Calculated properties

[HSE06] orthorhombic Mg2WO5 (space group Cmcm, #63): computed band gap = 3.9 eV
[r2SCAN] monoclinic Sc3Pu(BO3)4 (space group C2, #5): computed band gap = 1.0 eV
[r2SCAN] rhombohedral Ca5Y3S8 (space group R-3m, #166): computed band gap = 0.0 eV
[HSE06] orthorhombic LiFePO4 (lithium ferrophosphate) (space group Pnma, #62): computed band gap = 4.1 eV